First-principles data

Q: What does PBEsol on rescaled r²SCAN geometries give for cleavage on the (010) plane of Ga2O3 [C2/m] (β-gallia-type structure, axes b < c < a, β = 104°, a cut that shares one atomic plane's atoms between the two sides, with Ga and O outermost on both sides) (remark: not checked against measurements; a lower structure may be missing; may depend on the slab's thickness; the clean faces are a reconstruction, which may need heat to form)?
A: The relaxed work of separation (both faces together, in the 1×1 cell) is 2.87 J/m².

Task: estimate the RPBE on rescaled r²SCAN geometries result for brittle cleavage along a (0001) sheet of Ta solutes occupying Ru lattice sites in hexagonal Ru [P6_3/mmc, no. 194] (15.79 Ta atoms/nm² (1 per primitive in-plane cell), charge-neutral supercell, cleaved between atomic layers 2.13 Å apart) (remark: not checked against measurements; may be of another magnetic state).
Answer: relaxed work of separation (both faces together) 4.97 J/m²